| compound | system | method | remark | result |
|---|---|---|---|---|
| OH-covered m-HfO$_{2}$($\bar{1}$11) (terminal hydroxyls: 2.3 nm⁻², bridging hydroxyls: 2.3 nm⁻²) | reaction O-[C3H9Si]* + HfCl4 → O-HfCl3* + [C3H9Si]Cl at a full inhibitor layer of (dimethylamino)trimethylsilane (bound by SiMe3(NMe2) + H* → SiC3H9* + C2H7N; 3.1 per nm²), simulation cell cross-section 1.31 nm² | HSE06-D3(BJ)//r2SCAN+rVV10 | not checked against measurements | reaction energy to the fully separated products, referenced to the separated reactants -0.65 eV |
| clean TiN (100) facet | reaction Mo(MeCp)(CO)2(NO) → O* + C8H7MoNO2* (Mo(MeCp)(CO)2(NO) = dicarbonyl(methylcyclopentadienyl)(nitrosyl)molybdenum) at a full inhibitor layer of aniline (bound by aniline → C6H6N* + ½ H2; 4.5 per nm²), 10 Pa gas pressure, 1.78 nm² cell | transition-state theory on optB88-vdW//r2SCAN+rVV10 | not checked against measurements; from a constrained structure, not a true saddle; its electronic state is in doubt; with estimated vibrations | Arrhenius activation energy of the surface reaction starting from the adsorbed state at 250 °C 3.54 eV; base-10 logarithm of the unimolecular rate constant from the adsorbed state in s⁻¹ at 250 °C -23.6 |